DFT results

When Li5BO4 in Pbca is calculated with r2SCAN+rVV10, the density ρ is 2.32 g/cm3, the E$_{compound}$ − E$_{competing}$ phases is 52 meV atom⁻¹ and the cohesive energy per atom is 4.84 eV per atom.
We ran r2SCAN+rVV10 on SnCdSCl₂ in Cmcm and found that its density ρ is 4.50 g/cm3, its E$_{compound}$ − E$_{competing}$ phases is -8 meV atom⁻¹ and its cohesive energy per atom is 3.17 eV per atom. In experiments on SnCdSCl2 (orthorhombic), the density is 4.491 g/cm³ (calculated from X-ray cell).
We ran HSE06 on BaPdCl$_{6}$ in R-3m and found that its calculated band gap is 1.73 eV.
We ran r2SCAN on fluorite-type PtGa$_{2}$ and found that its net magnetic moment μ is 0.00 μ_B/atom.
When EuNi$_{2}$ in P6$_{3}$/mmc is calculated with r2SCAN, the largest local moment is 6.80 μB, the magnetic polarization J is 1.60 T and the magnitude of the spin polarization at the Fermi level is 68 %.
When CsBiS2 in P21/c is calculated with r2SCAN, the formation energy from the elements is -0.87 eV per atom.
When MnCrI$_{5}$ in I-4 is calculated with r2SCAN+U, the largest local moment is 4.51 μB, the magnetic polarization J is 0.37 T, the magnitude of the spin polarization at the Fermi level is 100 % and the min(E$_{non}$-FM) − E$_{FM}$ is 32 meV per magnetic atom.
When MgAuIn in R-3m is calculated with r2SCAN, the net magnetic moment μ is 0.00 μ_B/atom.
We ran r2SCAN on LaYCoN$_{3}$ in Imm2 and found that its net magnetic moment μ is 0.34 μ_B/atom.
We ran r2SCAN on YNbC$_{2}$ in P6$_{3}$/mmc (no spin) and found that its formation energy from the elements is -0.50 eV per atom.
We ran r2SCAN+U+rVV10 on LiCr$_{3}$O$_{8}$ in Pnnm and found that its calculated lowest direct bandgap is 1.94 eV.
We ran a fit to the RPA's screening (on r2SCAN's bands) on SrAgAs in P6$_{3}$/mmc and found that its screening parameter μ is 1.25 Å⁻¹.